| compound | case | method | remark | C 1s core ionization energy (relative to the vacuum level of the surface with no adsorbate, calibrated using one experimental peak) [eV] |
|---|---|---|---|---|
| amorphous SiO₂ with a surface OH density of 4.1 nm⁻² | C atom (bonded to 2 H, N and C; C-N 1.50 Å, C-C 1.52 Å) of intact adsorbed Hf(NEtMe)4, surface coverage 0.69 nm⁻² | HSE06 ΔSCF on r²SCAN+rVV10 geometries | its lab check passed, but had no case like this; one small patch, and a learned potential made the glass; the surface is metastable, as it has a lower form; at best metastable, as a reacted form is lower | 291.53 |